NaP3O8 in C2/m, -3% uniaxial strain along [001], other dimensions held by DFT-HSE06 => computed smallest direct gap 6.936 eV
Ca2Ti2SnO8 in C2/m, -1.5% uniaxial strain along [001] by DD-RSH-CAM => computed band gap 6.5 eV
Li$_{3}$MgO in #221 by DFT-HSE06 (remark: without LO-TO splitting) => highest zone-center phonon frequency 419 cm-1
MoCo3Si4 in R3, +3% biaxial strain in the (10-10) plane by DFT-r2SCAN (remark: doubtful: the average over energy may be far from the value at the Fermi level itself, and can even change the other way) => density of states within about 0.2 eV of the Fermi level 0.698 states/eV per atom